LDA run on β-HfNI, nanosheet, 2 layers finished: electron effective mass m* = 0.74 m_0
PBE run on In3Al2GaN6 (P31m) finished: electron effective mass m* = 0.11 m_0
r2SCAN run on ScAlMgO4 (R3m) (remark: doubtful) finished: electron effective mass m* = 2.44 m_0
PBEsol run on MgZn3Se4 (P-43m) finished: electron effective mass m* = 0.11 m_0
PBE+D3(BJ) run on paraguanajuatite (Bi₂Se₃), nanosheet, 2 layers finished: electron effective mass m* = 0.10 m_0
r2SCAN+rVV10 run on MnP₂SnS₆ (C2, #5), nanosheet, 2 layers finished: electron effective mass m* = 0.93 m_0
PBE+D3(BJ) run on 3R-WS₂ (R3m, #160), nanosheet, 3 layers finished: electron effective mass m* = 0.63 m_0
LDA run on MgGeO₃ (R32, #155) finished: electron effective mass m* = 0.31 m_0